First-principles data

Crystal; System; Method; Remark; r(O–N) [Å]; ω_max of the defect (harmonic, host fixed) [cm^-1]; net Bader charge of that oxygen atom [e]; net Bader charge of that nitrogen atom [e]
nitrogen incorporated in place of oxygen in an amorphous oxide of In, Ga and Zn in the atomic ratio 2:3:1; charge +1, as N bonded to an O, with O bonded to In at 2.08 Å, Ga at 2.13 Å, and N bonded to Zn at 1.91 Å, Ga at 1.91 Å, In at 2.25 Å; r2SCAN meta-GGA; a learned potential made the glass; 1.523; 831; -0.87; -0.93